Simulation summary

rev-vdW-DF2 run on aminated monoclinic HfO2(001) with 3.8 bridging NH2 and 3.8 bridging OH per nm², band of the wag of NH2 bonded to two Hf (mixed with the Mo-O stretch of O bonded to Hf and Mo; one mode per cell) at the reacting site after the step N-H* + MoO2Cl2 → N-MoO2Cl* + HCl, lateral cell size 1.1 nm² (remark: such values missed their lab check in r2SCAN+rVV10; the product may have lower forms) finished: harmonic wavenumber = 763 cm-1
rev-vdW-DF2 run on Si(100)-(2×1), with one NH2 and one H on each dimer, and every NH2 on the same side of the row, band of the N-H stretch of NH bonded to Hf and Si (one mode per cell) at the reacting site after the step N-H* + Hf(NEtMe)4 → N-Hf(NEtMe)3* + HNEtMe, 1.2 nm² cell (remark: the product may have lower forms) finished: harmonic wavenumber = 3364 cm-1
r²SCAN+rVV10 run on bare Ru(0001), band of the Cu-O stretch of O bonded to C and Cu (mixed with the skeletal bend at C bonded to two C and O; one mode per cell) at the reacting site after the step Cu(acac)2 → Cu(acac)* + acac*, 1.0 nm² cell (remark: such values missed their lab check in r2SCAN+rVV10; the product may have lower forms) finished: harmonic wavenumber = 406 cm-1, harmonic wavenumber with D in place of H = 391 cm-1
rev-vdW-DF2 run on α-cristobalite SiO2(101) surface with 4.9 single silanol groups per nm², band of the Si-O stretch of OH bonded to Hf and Si (one mode per cell) at the reacting site before the step O-Hf(OMe)3* → O-HfH(OMe)2* + H2C=O (earlier: Hf(OMe)4 monomer binds at O-H and loses OMe as MeOH), lateral cell size 1.6 nm² (remark: such values missed their lab check in r2SCAN+rVV10) finished: harmonic wavenumber = 821 cm-1